First-principles data

Task: estimate the PET-OMat-S (machine-learned potential) result for RhNiCu2 (space group R-3m).
Answer: formation enthalpy 0.07 eV atom⁻¹

Q: What does SevenNet-l3i5 (machine-learned potential) give for tetragonal CsRh2As2 (cesium rhodium arsenide) (space group I4/mmm, no. 139)?
A: The formation enthalpy is -0.64 eV atom⁻¹.

Q: What does PET-OMAD-S (machine-learned potential) give for orthorhombic Pt4ZnAu3 intermetallic (space group Fmm2, no. 42)?
A: The formation enthalpy is -0.07 eV atom⁻¹.

Q: What does MS-PBEl give for hexagonal RhCo3 intermetallic (space group P63/mmc, no. 194) (remark: doubtful: it includes the strain energy of another functional's geometry)?
A: The formation enthalpy is 0.01 eV atom⁻¹.

Task: estimate the AM05 result for trigonal InO3Si (space group P-31m, no. 162) (remark: doubtful: it includes the strain energy of another functional's geometry).
Answer: formation enthalpy -1.89 eV atom⁻¹

Task: estimate the SevenNet-0 (machine-learned potential) result for hexagonal N2PSnZr4 (space group P-6m2, no. 187).
Answer: formation enthalpy -1.29 eV atom⁻¹

Q: What does SevenNet-0 (machine-learned potential) give for modified spinel zinc orthosilicate?
A: The formation enthalpy is -1.97 eV atom⁻¹.
Experiment gives Zn2SiO4 (willemite, R-3) a formation enthalpy of -1636.5 kJ/mol (298 K).

Q: What does hybrid DFT (HSE06) give for monoclinic Ag2CdSe2SiTe2 (space group C2, no. 5) (remark: doubtful: it includes the strain energy of another functional's geometry)?
A: The formation enthalpy is -0.37 eV atom⁻¹.

Q: What does OFR2 give for tetragonal SrZnRhSn2 intermetallic (space group P4/nmm, no. 129) (remark: doubtful: it includes the strain energy of another functional's geometry)?
A: The formation enthalpy is -0.53 eV atom⁻¹.

Q: What does SevenNet-l3i5 (machine-learned potential) give for monoclinic Y4In2O9 (yttrium indium oxide) (space group Cm, no. 8)?
A: The formation enthalpy is -2.80 eV atom⁻¹.

Task: estimate the rVV10 result for monoclinic As4Sb4Se5Te (space group P2/m, no. 10).
Answer: formation enthalpy -0.12 eV atom⁻¹

Task: estimate the r2SCAN+rVV10 result for rhombohedral SrY4Se5 (strontium yttrium selenide) (space group R-3m, no. 166).
Answer: formation enthalpy -2.12 eV atom⁻¹

Task: estimate the hybrid DFT (HSE06) result for Ir2P3N (space group P21).
Answer: formation enthalpy -0.44 eV atom⁻¹

Q: What does PET-MAD-S 1.6 (machine-learned potential) give for tetragonal Hf4TaSb4 (hafnium tantalum antimonide) (space group I4/m, no. 87)?
A: The formation enthalpy is -0.51 eV atom⁻¹.

Q: What does DFT (r2SCAN) give for monoclinic Au2Ag12In5 intermetallic (space group C2/m, no. 12)?
A: The formation enthalpy is -0.02 eV atom⁻¹.

Q: What does N12 give for Au8Ag2InSn (space group C2/m)?
A: The formation enthalpy is -0.10 eV atom⁻¹.

Q: What does DFT (r2SCAN) give for Co3Ni2Cu3 (space group R3m)?
A: The formation enthalpy is 0.06 eV atom⁻¹.

Task: estimate the rVV10 result for monoclinic Hf3S8Te2Zr2 (space group Cm, no. 8).
Answer: formation enthalpy -1.50 eV atom⁻¹

Task: estimate the r2SCAN+D4 result for monoclinic AlB7N4P4 (space group Cm, no. 8) (remark: doubtful: it includes the strain energy of another functional's geometry).
Answer: formation enthalpy -0.44 eV atom⁻¹

Task: estimate the DFT (r2SCAN) result for orthorhombic W2Co3 intermetallic (space group Fdd2, no. 43).
Answer: formation enthalpy 0.24 eV atom⁻¹

Q: What does PBEsol+D3(BJ) give for orthorhombic Cd3SSe2TeZn (space group Amm2, no. 38) (remark: doubtful: it includes the strain energy of another functional's geometry)?
A: The formation enthalpy is -0.43 eV atom⁻¹.

Q: What does DFT (r2SCAN) give for Cd3ZnSTe2Se (space group Pm)?
A: The formation enthalpy is -0.61 eV atom⁻¹.

Q: What does hybrid DFT (HSE06) give for SrCaScAg4Ge3 (space group I212121) (remark: doubtful: it includes the strain energy of another functional's geometry)?
A: The formation enthalpy is -0.31 eV atom⁻¹.

Q: What does hybrid DFT (HSE06) give for orthorhombic Ag6Ni2RhAu3 intermetallic (space group Cmmm, no. 65)?
A: The formation enthalpy is 0.17 eV atom⁻¹.

Task: estimate the DFT (PBEsol) result for tetragonal Ca2LaNi intermetallic (space group P4mm, no. 99).
Answer: formation enthalpy -0.06 eV atom⁻¹

Q: What does hybrid DFT (HSE06) give for hexagonal Sc2Zn3Al intermetallic (space group P63/mmc, no. 194) (remark: doubtful: it includes the strain energy of another functional's geometry)?
A: The formation enthalpy is -0.40 eV atom⁻¹.

Task: estimate the r2SCAN+SOC result for HfZrAuAg (space group P4mm).
Answer: formation enthalpy -0.38 eV atom⁻¹

Task: estimate the r2SCAN+rVV10 result for trigonal Al3GaN2P2 (space group P3m1, no. 156).
Answer: formation enthalpy -0.64 eV atom⁻¹

Q: What does r2SCAN+D3(BJ) give for monoclinic Hf2Zr2TiSe10 (hafnium zirconium titanium selenide) (space group Cm, no. 8)?
A: The formation enthalpy is -1.50 eV atom⁻¹.

Q: What does PET-OMAD-S (machine-learned potential) give for trigonal BiGa3Sb2Se6Te3 (space group P31m, no. 157) (remark: doubtful: it includes the strain energy of another functional's geometry)?
A: The formation enthalpy is -0.29 eV atom⁻¹.

Task: estimate the DFT (PBEsol) result for Co2NiAl3 (space group P4/mmm).
Answer: formation enthalpy -0.63 eV atom⁻¹

Q: What does DFT (PBEsol) give for tetragonal RhGa4Al intermetallic (space group I4/mcm, no. 140)?
A: The formation enthalpy is -0.38 eV atom⁻¹.